We ran DFT-LDA on In$_{Ge}$ in a sheet of ordered Sn$_{0.5}$Ge$_{0.5}$Se$_2$ (16.7% In doping) (remark: doubtful: the moment doesn't fit the electron count, so bands are partly filled on this k-mesh) and found that its net spin magnetisation per cell is 0.516 Bohr magnetons and its largest local magnetic moment (spin contribution) is 0.040 Bohr magnetons.